We ran DFT (PBEsol) on ordered Mg0.125Cd0.5Zn0.375Te in P3m1, no. 156 and found that its hole mass (harmonic mean over directions) is 0.227 m_e. When ordered Zr0.75Ti0.25O2 in P-43m, no. 215 (at 5 GPa) is calculated with TM, the hole mass (harmonic mean over directions) is 2.279 m_e. We ran vdW-DF-C09 on Ag2BaSiS3Se in P2_1, no. 4 and found that its hole mass (harmonic mean over directions) is 0.511 m_e. When ordered Mg0.8Cd0.2Se0.4Te0.6 in R3m, no. 160 is calculated with r2SCAN meta-GGA, the hole mass (harmonic mean over directions) is 0.516 m_e. When PbCd2S3 in P3m1 is calculated with r2SCAN meta-GGA (remark: doubtful), the hole mass (harmonic mean over directions) is 1.519 m_e. We ran DFT (PBEsol) on Mg2BaP2O8 in P-3, no. 147 (-3% biaxial strain in the (0001) plane, other dimensions held) (remark: doubtful) and found that its hole mass (harmonic mean over directions) is 4.582 m_e. When C6H4BrNO2 in P-1 (at 1.5 GPa) is calculated with rVV10, the hole mass (harmonic mean over directions) is 2.199 m_e. We ran DFT (PBEsol) on ordered Al0.8In0.2P0.4Sb0.6 in Imm2, no. 44 (+1.5% uniaxial strain along [001]) and found that its hole mass (harmonic mean over directions) is 0.189 m_e, its energy relative to the unstrained cell is 1.070 meV/atom and its uniaxial stress, positive in tension is 0.888 GPa. We ran DFT-LDA on B2S2O9 in C2, no. 5 (remark: doubtful) and found that its hole mass (harmonic mean over directions) is 3.140 m_e. When MgZn3S4 in P-43m is calculated with r2SCAN meta-GGA, the hole mass (harmonic mean over directions) is 0.467 m_e, the shear modulus (Hill average) is 30.52 GPa, the Young's modulus (Hill average) is 80.39 GPa, the elastic constant C11 is 97.67 GPa and the elastic constant C12 is 60.98 GPa. We ran rVV10 on C16H10ZnN4O2 in P-1, no. 2 (+2.4% uniaxial strain along [100], other dimensions held) (remark: doubtful) and found that its hole mass (harmonic mean over directions) is 2.861 m_e. We ran r2SCAN+D3(BJ)-ATM on C12H4F4Cl2O2 in P-1 and found that its hole mass (harmonic mean over directions) is 2.250 m_e. When TiCl2 in Fmm2 (+1% biaxial strain in the (010) plane, other dimensions held) is calculated with rVV10, the hole mass (harmonic mean over directions) is 1.411 m_e, the energy relative to the unstrained cell is 1.953 meV/atom and the mean in-plane stress, positive in tension is 1.550 GPa. We ran GLLB-SC on CdSnSeTe in P6_3mc, no. 186 and found that its hole mass (harmonic mean over directions) is 0.312 m_e. When cubic HfPbO3 in Pm-3m, no. 221 is calculated with MS2, the hole mass (harmonic mean over directions) is 0.460 m_e. We ran BLYP+D3(BJ) on cubic SnSrO3 (-1.5% biaxial strain in the (111) plane) (remark: doubtful) and found that its hole mass (harmonic mean over directions) is 1.084 m_e. We ran MS0 on Mg3SiS2F6 in P-3m1, no. 164 and found that its hole mass (harmonic mean over directions) is 1.037 m_e. We ran r2SCAN meta-GGA on AgAlGeS4 in I-4 (+2% uniaxial strain along [001], other dimensions held) and found that its hole mass (harmonic mean over directions) is 1.339 m_e, its median energy of the optical transitions is 6.430 eV, its energy relative to the unstrained cell is 1.456 meV/atom and its uniaxial stress, positive in tension is 1.060 GPa. When C5H12Cl2N4OZn in P-1, no. 2 (at 6 GPa) is calculated with optB88-vdW+U, the hole mass (harmonic mean over directions) is 4.295 m_e. When LaLuO3 in P3m1 (+1.5% uniaxial strain along [11-20]) is calculated with DFT (PBEsol) (remark: doubtful), the hole mass (harmonic mean over directions) is 1.151 m_e. When CuNCO in P2_1/m, no. 11 (+0.75% biaxial strain in the (001) plane) is calculated with DFT-LDA, the hole mass (harmonic mean over directions) is 1.789 m_e. We ran DFT (PBEsol) on ordered Ag2Si0.5Ge0.5S3 in Cm, no. 8 (at 4 GPa) and found that its hole mass (harmonic mean over directions) is 0.869 m_e. When ordered PbCd3Se3.5S0.5 in Cm, no. 8 is calculated with MS0, the hole mass (harmonic mean over directions) is 0.443 m_e. We ran r2SCAN meta-GGA on K2TaNbO6 in Cm (-1% uniaxial strain along [001]) (remark: doubtful: two programs disagree under PBEsol) and found that its hole mass (harmonic mean over directions) is 1.548 m_e.